We ran r2SCAN+rVV10 on NiAu4S3 (C2, #5) and found that its E_f is -0.04 eV/atom.
We ran r²SCAN on Ti2GaSi (I41md) and found that its E_f is -0.64 eV/atom.
We ran r²SCAN on WCoNi2 (Pmmn, #59) and found that its E_f is -0.01 eV/atom.
We ran r²SCAN on PtGaSi2 (I4/mmm, #139) and found that its E_f is -0.12 eV/atom.
We ran r2SCANh on VSbO4 (vanadium antimonate) (I41md, #109) and found that its E_f is -2.16 eV/atom.
We ran r2SCAN+rVV10 on AuInMoS4 (P21, #4) and found that its E_f is -0.65 eV/atom.
We ran r2SCAN+rVV10 on AgMnVSe4 (Imma, #74) and found that its E_f is -0.67 eV/atom.
When Lu2RuO6 (P321, #150) is calculated with r²SCAN, the E_f is -2.54 eV/atom.
We ran r²SCAN on ZrNbMoN5 (P-1, #2) and found that its E_f is -0.92 eV/atom.
We ran r²SCAN on Co6InN3 (Cmcm) and found that its E_f is 0.08 eV/atom.
We ran r²SCAN on Sr3GaO2 (Pmmn, #59) and found that its E_f is -2.09 eV/atom.
When SbSe (P-3m1, #164) is calculated with r2SCAN+D4, the E_f is -0.22 eV/atom.
When K8Ag2MoS8 (C2) is calculated with r²SCAN, the E_f is -1.04 eV/atom.
When RuV2O6 (Pbcn, #60) is calculated with r2SCAN+U, the E_f is -2.03 eV/atom.
We ran r2SCAN+U+rVV10 on Sn2VO5 (Cc, #9) and found that its E_f is -1.95 eV/atom.
When TiNi2Si2Bi (P63/mmc, #194) is calculated with r²SCAN, the E_f is -0.29 eV/atom.
When CoAl4 (Cmmm, #65) is calculated with r²SCAN, the E_f is -0.23 eV/atom. Experiment gives CoAl4 (γ) a formation enthalpy of -161 kJ/mol, or -0.334 eV/atom.
We ran r²SCAN on CsNaSrSi4 (P213, #198) and found that its E_f is -0.22 eV/atom.
When Cu3WSe5 (P312, #149) is calculated with r2SCAN+rVV10, the E_f is -0.29 eV/atom.
We ran HSE on BaLa2Re4O12 (Amm2, #38) and found that its E_f is -2.17 eV/atom.
We ran r2SCAN+U+rVV10 on Hg2MnF6 (P21/c) and found that its E_f is -2.06 eV/atom.
When Pt3Ge5 (C2/m) is calculated with r²SCAN, the E_f is -0.34 eV/atom.
When BaInAlSi (Amm2) is calculated with r²SCAN, the E_f is -0.37 eV/atom.
When La2PdS5 (P21/c) is calculated with r2SCAN+rVV10, the E_f is -1.71 eV/atom.